vdW-DF gives SrPdAuAsSb in No. 129 (remark: doubtful: it includes the strain energy of another functional's geometry) a formation energy of -0.6 eV per atom. r2SCAN meta-GGA gives Pd2Sn in No. 36 a bulk modulus K of 138 GPa.